monoclinic Sn4S5SeTe2 [Pm, no. 6], Cl atom occupying a S lattice site (ClS) (site 5 of 5), 1/10 substitution | r2SCAN+D3(BJ) | substitution energy: -0.4 eV
cubic Pd7Au [Fm-3m, no. 225], Co atom occupying a Pd lattice site (CoPd) (next to 2 Au and 10 Pd), 1/28 substitution | PET-OMat-S (machine-learned potential) | substitution energy: 0.1 eV
monoclinic InGa5Se2S4 [Cm, no. 8], Te atom occupying a Se lattice site (TeSe) (site 2 of 2), 1/6 substitution | r2SCAN+D3(BJ) | substitution energy: 0.7 eV
trigonal SrMgCu2Si2 [P-3m1, no. 164], Sn atom occupying a Mg lattice site (SnMg), 1/4 substitution | BLYP (remark: doubtful: it includes the strain energy of another functional's geometry) | substitution energy: 2.2 eV
MnBiO4 [Cmmm], Mg substituting for Mn, 1 in 4 | OFR2 (remark: doubtful: it includes the strain energy of another functional's geometry) | substitution energy: -0.9 eV
cubic Nb3Al2C [P4132, no. 213], Ca atom occupying a Nb lattice site (CaNb), 1/12 substitution | OFR2 (remark: doubtful: it includes the strain energy of another functional's geometry) | substitution energy: 2.6 eV
monoclinic Ge11Si [C2, no. 5], Ga atom occupying a Ge lattice site (GaGe) (site 1 of 6), 1/44 substitution | r2SCAN+SOC (remark: doubtful: it includes the strain energy of another functional's geometry) | substitution energy: -0.1 eV
tetragonal AgInTe2 [I-42d, no. 122], I atom occupying a Te lattice site (ITe), 1/16 substitution | PET-OMAD-S+D3(BJ) (machine-learned potential) | substitution energy: -0.2 eV
MgNi2P2 [I4/mmm], Co substituting for Ni, 1 in 10 | r2SCAN | substitution energy: 0.2 eV
orthorhombic Ba2Au3SnSb4 [C222, no. 21], Ca atom occupying a Ba lattice site (CaBa), 1/6 substitution | PET-OMAD-S (machine-learned potential) | substitution energy: 0.8 eV
trigonal Ga3AlTeSe3 [P3m1, no. 156], Sb atom occupying a Te lattice site (SbTe) (next to 3 Al), 1/6 substitution | LDA (remark: doubtful: it includes the strain energy of another functional's geometry) | substitution energy: 1.3 eV
chalcopyrite ZnSnP2 [I-42d, no. 122], Lu atom occupying a Sn lattice site (LuSn), 1/10 substitution | PET-OMat-S+D3(BJ) (machine-learned potential) | substitution energy: -1.0 eV
tetragonal Zr2TiGeO8 [I-4, no. 82], Ga atom occupying a Ge lattice site (GaGe), 1/4 substitution | r2SCAN+rVV10 | substitution energy: 1.9 eV
triclinic In5Ga3P8 [P1, no. 1], Pb atom occupying an In lattice site (PbIn) (site 1 of 5), 1/10 substitution | r2SCAN | substitution energy: 1.8 eV
fergusonite YNbO4 [C2/c, no. 15], Ga atom occupying a Nb lattice site (GaNb), 1/4 substitution | r2SCAN | substitution energy: 8.0 eV
hexagonal Ti2TaZn6 [P6/mmm, no. 191], Ag atom occupying a Zn lattice site (AgZn), 1/18 substitution | PBEsol | substitution energy: 0.7 eV
La2PdCu3As4 [P-4m2], Ba substituting for La, 1 in 8 | PBEsol | substitution energy: 0.8 eV
Hf2Sn2S7Se [P3m1], Pb substituting for Sn (next to 6 S), 1 in 6 | LDA (remark: doubtful: it includes the strain energy of another functional's geometry) | substitution energy: 1.3 eV
tetragonal YZnGa2 [P4/mmm, no. 123], La atom occupying an Y lattice site (LaY), 1/8 substitution | PBEsol | substitution energy: 0.7 eV
GaAl3PAs3 [Amm2], Cd substituting for Al (next to 4 As), 1 in 18 | PBEsol (remark: doubtful: it relaxed to a cell whose proportions differ from the given one's by over 8%) | substitution energy: 1.7 eV
spinel ZnGa2O4 [Fd-3m, no. 227], Be atom occupying a Zn lattice site (BeZn), 1/4 substitution | PBEsol | substitution energy: -1.4 eV
monoclinic ScInAl2N4 [C2/m, no. 12], Hg atom occupying an Al lattice site (HgAl), 1/8 substitution | r2SCAN (remark: doubtful) | substitution energy: 7.5 eV
Y2GeCl2, S atom occupying a Cl lattice site (SCl) in a sheet, 1/14 substitution | PET-MAD-S 1.6 (machine-learned potential) | substitution energy: 0.8 eV
tetragonal YZrAs [P4/nmm, no. 129], P atom occupying an As lattice site (PAs), 1/8 substitution | MACE-MPA-0 (machine-learned potential) | substitution energy: -0.1 eV